DFT results

| crystal | case | functional | remark | total electron-impact ionization cross section Q_ion(12 eV) [Å²] | total electron-impact ionization cross section Q_ion(15 eV) [Å²] | total electron-impact ionization cross section Q_ion(20 eV) [Å²] | total electron-impact ionization cross section Q_ion(30 eV) [Å²] | total electron-impact ionization cross section Q_ion(50 eV) [Å²] | total electron-impact ionization cross section Q_ion(70 eV) [Å²] |
|---|---|---|---|---|---|---|---|---|---|
| gaseous SnF2Br | name: bromodifluorotin | binary-encounter-Bethe (BEB) theory on Hartree-Fock orbitals with an ωB97M-V threshold | not checked against measurements | 0.131 | 0.931 | 2.66 | 5.41 | 7.74 | 8.36 |
| gaseous MoCl5(OH) | name: pentachloro(hydroxo)molybdenum | binary-encounter-Bethe (BEB) theory on Hartree-Fock orbitals with an ωB97M-V threshold | not checked against measurements; Hartree-Fock's electronic state may differ from DFT's | 0.142 | 1.88 | 6.53 | 13.1 | 18.8 | 20.0 |
| gaseous SnCl3(OMe) | name: trichloro(methoxo)tin | binary-encounter-Bethe (BEB) theory on Hartree-Fock orbitals with an ωB97M-V threshold | not checked against measurements | 0.198 | 1.51 | 5.26 | 10.6 | 15.2 | 16.1 |
| gaseous VOBr2 | name: dibromooxovanadium | binary-encounter-Bethe (BEB) theory on Hartree-Fock orbitals with an ωB97M-V threshold | not checked against measurements; its ionization threshold is unsure; Hartree-Fock's electronic state may differ from DFT's | 0.222 | 1.98 | 4.83 | 8.42 | 11.1 | 11.6 |
| gaseous AsCl2(SH) | name: dichloro(sulfanyl)arsine | binary-encounter-Bethe (BEB) theory on Hartree-Fock orbitals with an ωB97M-V threshold | not checked against measurements | 0.462 | 2.02 | 5.41 | 9.71 | 12.9 | 13.3 |
| gaseous AlMe(OMe)2 | name: dimethoxo(methyl)aluminium | binary-encounter-Bethe (BEB) theory on Hartree-Fock orbitals with an ωB97M-V threshold | not checked against measurements | 0.399 | 1.58 | 4.53 | 9.18 | 13.2 | 14.3 |
| gaseous GeF4(SMe2) | name: (dimethyl sulfide)tetrafluorogermanium | binary-encounter-Bethe (BEB) theory on Hartree-Fock orbitals with an ωB97M-V threshold | not checked against measurements | 0.180 | 0.651 | 2.58 | 7.17 | 11.9 | 13.5 |
| gaseous NHCl2 | name: dichloroamine | binary-encounter-Bethe (BEB) theory on Hartree-Fock orbitals with an ωB97M-V threshold | not checked against measurements | 0.186 | 1.02 | 2.81 | 5.46 | 7.73 | 8.24 |
| gaseous AlCl2(OiPr) | name: dichloro(isopropoxo)aluminium | binary-encounter-Bethe (BEB) theory on Hartree-Fock orbitals with an ωB97M-V threshold | not checked against measurements | 0.131 | 1.39 | 5.36 | 11.2 | 16.1 | 17.3 |
| gaseous SiH3(CH2tBu) | name: (neopentyl)silane | binary-encounter-Bethe (BEB) theory on Hartree-Fock orbitals with an ωB97M-V threshold | not checked against measurements | 0.196 | 1.66 | 5.61 | 11.6 | 16.3 | 17.3 |
| gaseous TaO2I | name: iododioxotantalum | binary-encounter-Bethe (BEB) theory on Hartree-Fock orbitals with an ωB97M-V threshold | not checked against measurements; Hartree-Fock's electronic state may differ from DFT's | 0.466 | 1.95 | 4.75 | 8.19 | 10.8 | 11.3 |
| gaseous In(OH)3 | name: trihydroxoindium | binary-encounter-Bethe (BEB) theory on Hartree-Fock orbitals with an ωB97M-V threshold | not checked against measurements | 0.159 | 1.03 | 2.77 | 5.46 | 8.29 | 9.31 |
| gaseous SiCl4(NHMe2) | name: tetrachloro(dimethylamine)silicon | binary-encounter-Bethe (BEB) theory on Hartree-Fock orbitals with an ωB97M-V threshold | not checked against measurements | 0.481 | 2.55 | 7.65 | 15.1 | 21.3 | 22.5 |
| gaseous SnH3(NCO) | name: trihydrido(isocyanato)tin | binary-encounter-Bethe (BEB) theory on Hartree-Fock orbitals with an ωB97M-V threshold | not checked against measurements | 0.156 | 0.966 | 2.78 | 5.70 | 8.08 | 8.64 |
| gaseous CF3CF=CHF | name: (Z)-1,2,3,3,3-pentafluoropropene | binary-encounter-Bethe (BEB) theory on Hartree-Fock orbitals with an ωB97M-V threshold | not checked against measurements | 0.0884 | 0.346 | 0.943 | 3.47 | 6.76 | 8.26 |
| gaseous YCl3(SMe2) | name: trichloro(dimethyl sulfide)yttrium | binary-encounter-Bethe (BEB) theory on Hartree-Fock orbitals with an ωB97M-V threshold | not checked against measurements; Hartree-Fock's electronic state may differ from DFT's | 0.197 | 2.95 | 8.15 | 15.1 | 20.7 | 21.7 |